Calculated properties

| Formula | Symmetry | Theory | Remark | Magnetic moment [μB/atom] |
|---|---|---|---|---|
| Sr3PbV12O32 | C2/m | r²SCAN+U | the magnetic order is undecided | 0.1 |
| CsPrZnTe3 | #63 | DFT (r2SCAN) | 4f moments left out | 0.0 |
| RbTbS2 | #166 | r²SCAN+rVV10 | 4f moments left out | 0.0 |
| CaPb3Te4 | R-3m | DFT (r2SCAN) | - | 0.0 |
| KNb3S6 | #187 | DFT (r2SCAN) | the magnetic order is undecided | 0.1 |
| B4 MgSe | - | r²SCAN+rVV10 | - | 0.0 |
| InCrO3 | #161 | r²SCAN+rVV10 | the magnetic order is undecided | 0.6 |
| Ta2Ni3Ru3 | #187 | DFT (r2SCAN) | the magnetic order is undecided | 0.1 |
| Np3Ni8Zn | #166 | DFT (r2SCAN) | - | 0.0 |
| Hf2AlSi2 | Immm | DFT (r2SCAN) | - | 0.0 |
| Hf5Si3N | #193 | DFT (PBEsol) | - | 0.0 |
| Sr2NdRuO6 | #12 | r²SCAN+rVV10 | 4f moments left out | 0.0 |
| AgMg2InSe4 | #31 | hybrid DFT (HSE06) | - | 0.0 |
| LaVO4 | #88 | hybrid DFT (HSE06) | - | 0.0 |
| ZnRh2O4 | Fd-3m | DFT (r2SCAN) | - | 0.0 |
| CsCl-type LaZn | Pm-3m | r²SCAN+rVV10 | - | 0.0 |
| Li2MgZn | F-43m | DFT (r2SCAN) | - | 0.0 |
| HfFeP | Pnma | r²SCAN+rVV10 | - | 0.0 |
| LiGe2VO6 | C2/c | r²SCAN+U | - | 0.0 |
| Ca11(CN2)2N6 | P42/mnm | DFT (r2SCAN) | - | 0.0 |
| CeIr2B | #180 | DFT (r2SCAN) | the magnetic order is undecided | 0.1 |
| ordered SiTe0.5S0.5 | #26 | r²SCAN+D4 | - | 0.0 |
| AlAs3O6 | #9 | r²SCAN+rVV10 | - | 0.0 |
| CuAlTeSe | #24 | DFT (r2SCAN) | - | 0.0 |
| Zn18IrW17N36 | #1 | DFT (r2SCAN) | the magnetic order is undecided | 0.0 |
| La16CuSi11 | #81 | DFT (r2SCAN) | the magnetic order is undecided | 0.1 |
| Ba2GeS4 | #11 | DFT (r2SCAN) | - | 0.0 |
| K2GeTe5 | #140 | r²SCAN+rVV10 | - | 0.0 |
| Sc4Al2O | #139 | r²SCAN+rVV10 | - | 0.0 |
| YPd5Au2 | I4/mmm | DFT (r2SCAN) | - | 0.0 |
| TaW | Fd-3m | BEEF-vdW | - | 0.0 |
| NaCuO | #139 | r²SCAN+U | - | 0.0 |